First-principles data

1. tetragonal ordered Pd₂Ge₀.₅Si₀.₅ [P4/mmm]: MS0 (remark: doubtful) DOS within ~0.2 eV of EF 0.316 states/eV per atom